According to r2SCAN, a vacancy of N in beta-Si3N4 (space group P63/m) (in its lowest form at each charge) (remark: not checked against measurements) has a lowest principal value of the elastic dipole tensor for q = +1, E_F = E_VBM (positive = expansive) of -4.4 eV, a middle of the three eigenvalues of the elastic dipole P, charge state q = +1, Fermi level pinned at the VBM, P > 0 for expansion of -4.4 eV and a highest elastic dipole principal value for the defect with charge +1, Fermi level at the top of the valence band (expansion positive) of -3.3 eV.
At the r2SCAN level, the H_i–v_Hf pair in polar orthorhombic hafnium(IV) oxide (space group No. 29) (ground-state configuration in each charge state) (remark: not checked against measurements) shows a lowest principal value of the elastic dipole tensor for q = -3, E_F = E_VBM (positive = expansive) of 4.2 eV, a middle of the three eigenvalues of the elastic dipole P, charge state q = -3, Fermi level pinned at the VBM, P > 0 for expansion of 11.6 eV and a highest elastic dipole principal value for the defect with charge -3, Fermi level at the top of the valence band (expansion positive) of 14.1 eV.
At the DD-r²SCAN level, the v_C–B_Si pair in 4H-carborundum (ground-state configuration in each charge state) (remark: not checked against measurements) shows a lowest principal value of the elastic dipole tensor for q = +1, E_F = E_VBM (positive = expansive) of -14.1 eV, a middle of the three eigenvalues of the elastic dipole P, charge state q = +1, Fermi level pinned at the VBM, P > 0 for expansion of -14.1 eV and a highest elastic dipole principal value for the defect with charge +1, Fermi level at the top of the valence band (expansion positive) of -0.2 eV.
According to r2SCAN, the v_O–N_O pair in A-lanthanum sesquioxide (ground-state configuration in each charge state) (remark: the supercell may bias an open shell's anisotropy; not checked against measurements) has an algebraically smallest eigenvalue of P_ij, the elastic dipole tensor, in the 0 charge state (positive if the crystal expands) of 2.3 eV, a P_2 (q = 0), elastic dipole tensor eigenvalue with P_1 ≤ P_2 ≤ P_3 (positive for expansion) of 7.5 eV and a largest eigenvalue of the defect force-dipole tensor at charge 0 (positive when the defect expands the lattice) of 7.7 eV.